First-principles data

## Fe2CoNi5 [Pbam]
r²SCAN results
magnetization: 1.51 T
DOS spin polarization at EF: -33 %

## Na6Mn2V4O15 (sodium manganese vanadium oxide) [P2/c]
r²SCAN+U results
magnetization: 0.34 T